Simulation summary

Zr<sub>4</sub>O [Pm-3m, #221] by r²SCAN => interband contribution to ε<sub>2</sub> at 3 eV 11, interband contribution to ε<sub>2</sub> at 5 eV 6.7
Pt4Cu3Ga [P4/mmm] by r²SCAN => interband contribution to ε<sub>2</sub> at 0.5 eV 26, interband contribution to ε<sub>2</sub> at 0.75 eV 32, interband contribution to ε<sub>2</sub> at 1 eV 39, interband contribution to ε<sub>2</sub> at 1.25 eV 37, interband contribution to ε<sub>2</sub> at 1.5 eV 32, interband contribution to ε<sub>2</sub> at 2 eV 20
La<sub>3</sub>CO<sub>2</sub> [P-3m1, #164] by r²SCAN => interband contribution to ε<sub>2</sub> at 0.5 eV 28, interband contribution to ε<sub>2</sub> at 0.75 eV 11, interband contribution to ε<sub>2</sub> at 1 eV 3.5, interband contribution to ε<sub>2</sub> at 1.25 eV 3.2, interband contribution to ε<sub>2</sub> at 1.5 eV 3.2, interband contribution to ε<sub>2</sub> at 2 eV 3.6
Sr<sub>2</sub>Pt<sub>4</sub>AlGe<sub>3</sub> [P-4m2, #115] by r²SCAN => interband contribution to ε<sub>2</sub> at 3 eV 6.8, interband contribution to ε<sub>2</sub> at 5 eV 5.6
YAuSi<sub>2</sub> [Cmcm, #63] by r²SCAN => interband contribution to ε<sub>2</sub> at 3 eV 16, interband contribution to ε<sub>2</sub> at 5 eV 7.1
CrCo<sub>5</sub>Ga<sub>4</sub> [P4/mmm, #123] by r²SCAN => interband contribution to ε<sub>2</sub> at 0.5 eV 51, interband contribution to ε<sub>2</sub> at 0.75 eV 36, interband contribution to ε<sub>2</sub> at 1 eV 27, interband contribution to ε<sub>2</sub> at 1.25 eV 27, interband contribution to ε<sub>2</sub> at 1.5 eV 22, interband contribution to ε<sub>2</sub> at 2 eV 17
LiAm<sub>2</sub>O<sub>3</sub> [Immm, #71] by r²SCAN => interband contribution to ε<sub>2</sub> at 3 eV 1.5, interband contribution to ε<sub>2</sub> at 5 eV 2.5
Rh<sub>6</sub>Zn<sub>5</sub>Ga [Cmmm, #65] by r²SCAN => interband contribution to ε<sub>2</sub> at 0.5 eV 25, interband contribution to ε<sub>2</sub> at 0.75 eV 14, interband contribution to ε<sub>2</sub> at 1 eV 12, interband contribution to ε<sub>2</sub> at 1.25 eV 10, interband contribution to ε<sub>2</sub> at 1.5 eV 9.1, interband contribution to ε<sub>2</sub> at 2 eV 12